{"formula": "Ca₂Cu₄GeAs₃", "sg": "P4̄m2", "case": "neutral V_As defect (5-fold site), 30-atom cell, from the pure elements", "xc": "SCAN+rVV10", "remark": "doubtful: it includes the strain energy of another functional's geometry", "E_form [eV]": 3.02}
{"formula": "ordered Cd₀.₅Zn₀.₅S₀.₅Se₀.₅", "sg": "Pm", "case": "(010) slab, 10.1 Å film", "xc": "PBEsol", "VBM depth below vacuum [eV]": 5.82}
{"formula": "Ba₂ZnIn", "case": "(110) surface slab, about 14 Å thick, with Sr for the outermost Ba", "xc": "r2SCAN", "D(E) averaged from about 0.2 eV below to about 0.2 eV above EF [states/eV per atom]": 0.845}
{"formula": "TiNbCN", "sg": "P6̄m2", "xc": "HISS", "bulk modulus [GPa]": 264}
{"formula": "BaAuGe", "sg": "P6̄m2", "case": "(112̄0) slab, 6.7 Å film", "xc": "PBEsol", "D(E) averaged from about 0.2 eV below to about 0.2 eV above EF [states/eV per atom]": 0.808}
{"formula": "Hf3Ti2Se10", "case": "sheet", "xc": "r2SCAN", "electron affinity χ [eV]": 5.38}
{"formula": "TaW₂Mo", "case": "(010) surface slab, about 11 Å thick (on the ordered crystal's own axes), with Ti for the outermost Mo", "xc": "LDA", "calculated bandgap [eV]": 0.00}
{"formula": "Sc₅AsSe₅", "sg": "C2/m", "case": "(100) slab, 5.7 Å film", "xc": "PBEsol", "γ_surf [J/m^2]": 1.41}
{"formula": "HfZr₂PdNiCuAl₃", "sg": "Pm", "xc": "PBEsol", "calculated bandgap [eV]": 0.00}
{"formula": "Fe₆SiGe₂", "sg": "P31m", "case": "neutral V_Fe defect (13-fold site), 27-atom cell", "xc": "MS-B86bl", "D(E) averaged from about 0.4 eV below to about 0.4 eV above EF [states/eV per atom]": 0.537, "near-EF spin polarization [%]": -57.40, "total spin magnetic moment of the cell [μ_B]": 35.74, "maximum local spin moment [μ_B]": 2.583}
{"formula": "SrAu₃Sn₂", "sg": "C2/m", "xc": "PET-MAD-S 1.6 (machine-learned potential)", "bulk modulus [GPa]": 55}
{"formula": "TaWN", "sg": "P31m", "case": "S substituting for N (site 2 of 2), 1 in 9", "xc": "rMS-RPBEl", "D(E) averaged from about 0.4 eV below to about 0.4 eV above EF [states/eV per atom]": 0.489}
{"formula": "ordered Hf₁.₅Zr₁.₅CN₂", "sg": "P3m1", "case": "P_C defect (next to 6 Zr), 1 in 6", "xc": "PBEsol", "substitution energy [eV]": 0.96}
{"formula": "hcp elemental barium", "case": "(101̄0) slab, 11.3 Å film", "xc": "HSE03", "work function Φ [eV]": 2.40, "experiment": "Ba (Im-3m): work function 2.5 eV (approximate value, photoelectric)"}
{"formula": "La₃Co₂Ni₄", "sg": "C2/m", "case": "(010) slab, 5.9 Å film", "xc": "r²SCAN+rVV10", "D(E) averaged from about 0.2 eV below to about 0.2 eV above EF [states/eV per atom]": 0.526, "near-EF spin polarization [%]": -30.05, "maximum local spin moment [μ_B]": 1.769}
{"formula": "Ca₃Y", "sg": "P4/nmm", "case": "(100) slab, 9.4 Å film", "xc": "HISS", "work function Φ [eV]": 2.81}
{"formula": "Zr₃Co₂PdAl₃", "sg": "P6̄2m", "xc": "LDA", "D(E) averaged from about 0.2 eV below to about 0.2 eV above EF [states/eV per atom]": 0.564}
{"formula": "K₂CdSbH", "sg": "P2₁/m", "case": "(100) slab, 7.1 Å film", "xc": "LDA", "VBM depth below vacuum [eV]": 1.85}
{"formula": "Ca₈Mg₂In", "sg": "Imm2", "xc": "PBEsol", "D(E) averaged from about 0.4 eV below to about 0.4 eV above EF [states/eV per atom]": 0.935}
{"formula": "rock-salt yttrium monoselenide", "sg": "Fm3̄m", "case": "As_Se defect, 1 in 27", "xc": "r2SCAN", "lattice parameter a [Å]": 5.762, "average of the 6 shortest interatomic distances from the doping site [Å]": 2.815, "lattice volume change on a per-atom basis [%]": 0.137}
{"formula": "Ag₂Cu₃NiSn₂", "sg": "Pm", "xc": "r2SCAN", "lattice parameter a [Å]": 4.795, "lattice parameter b [Å]": 4.404, "c-axis length [Å]": 5.830}
{"formula": "MgZrPd₂", "sg": "P4/mmm", "xc": "r2SCAN", "lattice parameter a [Å]": 3.264, "c-axis length [Å]": 6.563, "density ρ [g/cm³]": 7.799, "nearest-neighbor distance averaged over all atoms [Å]": 2.827, "shortest interatomic distance [Å]": 2.822}
{"formula": "kotulskite (palladium monotelluride)", "case": "As_Te defect, 1 in 24", "xc": "MS0", "remark": "doubtful", "D(E) averaged from about 0.4 eV below to about 0.4 eV above EF [states/eV per atom]": 0.410}
{"formula": "MnNiSn", "sg": "F4̄3m", "case": "(110) slab, 4.1 Å film", "xc": "r2SCAN", "net magnetic moment μ [μ_B/atom]": 1.46}